Crystal & Symmetry & System & Functional & Remark & Result \\
\hline
IrAg2Zn8 & Immm & Pt substituting for Ag, 1 in 8 & mBEEF & - & density of states within about 0.4 eV of the Fermi level 0.254 states/eV per atom \\
scheelite calcium tungstate & - & Bi-on-Ca substitution, 1 out of 8 & r2SCAN meta-GGA & - & substitution energy 7.1 eV \\
triclinic LiZnBO$_{3}$ & #2 & Ga-on-B substitution (site 2 of 2), 1 out of 8 & HSE06 hybrid DFT & - & calculated widest gap near the Fermi level 5.069 eV; calculated gap between filled and empty levels 5.069 eV \\
monoclinic InAl$_{2}$N$_{2}$P & #8 & - & mBEEF & - & calculated widest gap near the Fermi level 0.649 eV; calculated gap between filled and empty levels 0.649 eV \\
cubic Ba$_{3}$CaAu & #221 & neutral Ca vacancy, 35-atom supercell & DFT (PBEsol) & - & mean outward shift of the defect site's first shell of neighbours 0.077 Å; largest shift of a host atom 0.082 Å \\
WMnAl2O8 & Cmmm, #65 & - & HSE12 & - & calculated widest gap near the Fermi level 2.285 eV; calculated gap between filled and empty levels 2.285 eV; largest spin moment on one atom 2.975 μB \\
monoclinic Hf$_{3}$Nb$_{4}$C$_{2}$N$_{5}$ & #8 & - & r2SCAN meta-GGA & - & density of states within about 0.4 eV of the Fermi level 0.318 states/eV per atom \\
tetragonal BaPt$_{2}$P & #141 & neutral Ba vacancy, 32-atom supercell & optPBE-vdW & - & density of states within about 0.4 eV of the Fermi level 0.442 states/eV per atom \\
C15 YCo$_{2}$ & - & - & MS2 & - & density of states within about 0.4 eV of the Fermi level 0.812 states/eV per atom; spin polarisation near the Fermi level -4.24 %; largest spin moment on one atom 0.963 μB \\
Zr2TaGe6 & C222 & - & DFT (PBEsol) & - & density of states within about 0.2 eV of the Fermi level 0.291 states/eV per atom; shear modulus (Hill average) 104.3 GPa; Young's modulus (Hill average) 250.0 GPa; Poisson's ratio (Hill average) 0.198; longitudinal speed of sound in a polycrystal 5.643 km/s; transverse speed of sound in a polycrystal 3.462 km/s \\
Pb3Se2Te & P-3m1 & (11-20) surface, 4.4 Å film & HSE06 hybrid DFT & - & calculated smallest direct gap 2.128 eV \\
cubic Ti$_{3}$Te & #223 & neutral Ti antisite on the Te site, Ti-rich limit, 32-atom supercell & DFT (PBEsol) & - & defect formation energy 0.0 eV \\
monoclinic Ba$_{3}$Sr$_{3}$Bi$_{2}$SbCl$_{3}$ & #8 & - & DFT (PBEsol) & - & hole mass (harmonic mean over directions) 0.419 m_e; shear modulus (Hill average) 9.81 GPa; Young's modulus (Hill average) 25.45 GPa; highest zone-centre vibration of the computed cell 130.6 cm⁻¹; energy of mixing from BaSrSbCl and BaSrBiCl in the R3m structure -0.070 meV/atom; Poisson's ratio (Hill average) 0.297 \\
BaSr3S4 & P4/mmm & (110) surface, 15.2 Å film & HSE06 hybrid DFT & - & surface energy 0.4 J/m² \\
rhombohedral Mg$_{2}$Cd$_{2}$S$_{3}$Te & #160 & Bi-on-Te substitution, 1 out of 4 & SOGGA & doubtful: the moment doesn't fit the electron count, so bands are partly filled on this k-mesh & net spin moment of the cell 0.632 μB; largest spin moment on one atom 0.200 μB \\
orthorhombic Sc$_{4}$BiSe$_{3}$ & #47 & neutral Sc antisite on the Bi site, 32-atom supercell & DFT-LDA & - & density of states within about 0.4 eV of the Fermi level 0.714 states/eV per atom \\
monoclinic SrMg$_{6}$In$_{6}$ & #12 & neutral Mg vacancy (site 2 of 3), 26-atom supercell & r2SCAN meta-GGA & - & density of states within about 0.4 eV of the Fermi level 0.401 states/eV per atom \\
tetragonal Be$_{2}$Nb$_{3}$ & #127 & vanadium-on-Nb substitution (12-fold site), 1 out of 18 & r2SCAN meta-GGA & - & substitution energy 0.3 eV \\
(100) monoclinic CoI$_{2}$O$_{6}$ surface & #4 & 10.8 Å thin film & LDA+U & - & ionization potential 5.8 eV \\
Ag2Fe2Rh8AlGa3 & I4/mmm & - & DFT (PBEsol) & - & bulk modulus 209 GPa \\
cubic Cd$_{4}$Al$_{6}$O$_{12}$Te & #217 & neutral Al antisite on the Cd site, 46-atom supercell & r2SCAN+rVV10 & - & calculated widest gap near the Fermi level 2.818 eV; calculated gap between filled and empty levels 0.000 eV \\
Y3Au2Al3 & P31m & Pd substituting for Au, 1 in 6 & HSE06 hybrid DFT & - & density of states within about 0.4 eV of the Fermi level 0.472 states/eV per atom \\
Y2Sc3InN6 & Pmmm & Mg substituting for In, 1 in 4 & HSE06 hybrid DFT & - & calculated widest gap near the Fermi level 1.371 eV; calculated gap between filled and empty levels 0.000 eV \\
monoclinic RhNi$_{3}$Ge$_{4}$ & #6 & neutral Rh vacancy, 32 atoms per supercell, pure elements as reference & DFT (PBEsol) & - & defect formation energy 1.8 eV \\
SSeTe2Zn4 & R3m, #160 & substitutional Hg impurity at the Zn site (next to 3 S and 1 Te), 1 out of 16 & DFT-LDA & doubtful: it includes the strain energy of another functional's geometry & substitution energy 0.7 eV \\
monoclinic YAgS$_{2}$ & #5 & - & TASK & - & hole mass (harmonic mean over directions) 0.663 m_e \\
alpha-tantalum hemicarbide & #164 & - & DFT (PBEsol) & - & density of states within about 0.4 eV of the Fermi level 0.299 states/eV per atom \\
rhombohedral SrBiO$_{3}$ & #146 & neutral interstitial Li, 30-atom supercell & HSE06 hybrid DFT & - & calculated gap between filled and empty levels 1.271 eV; net spin moment of the cell 1 μB; largest spin moment on one atom 0.175 μB \\
trigonal ZrSnPt$_{2}$S$_{8}$ & #164 & neutral Sn antisite on the S site (site 2 of 4), 36-atom supercell & r2SCAN+D3(BJ) & - & mean outward shift of the defect site's first shell of neighbours 0.110 Å; largest shift of a host atom 0.626 Å \\
triclinic Cu$_{4}$ZnCdSi$_{2}$S$_{4}$Se$_{4}$ & #1 & - & PET-MAD-S 1.6+D3(BJ) (machine-learned potential) & - & bulk modulus 75 GPa \\
monoclinic tin ditelluride & #12 & - & rVV10 & - & density of states within about 0.4 eV of the Fermi level 0.637 states/eV per atom \\
SrCu$_{3}$ & - & (11$\bar{2}$0) surface slab, approximately 10 Å thick, with Zn on the outermost Cu sites & r2SCAN meta-GGA & - & work function 3.4 eV \\